antiparallel bilayer CaI$_2$ with eclipsed interfacial anions (AbC CbA stacking) (stacking listed bottom to top, anions in uppercase) was studied in rev-vdW-DF2 (remark: not checked against measurements; sensitive to the choice of valence shells), where its total energy relative to the AbC AcB stacking equals 72.03 meV per unit cell and its interlayer spacing d (between the facing atomic planes) equals 4.163 Å.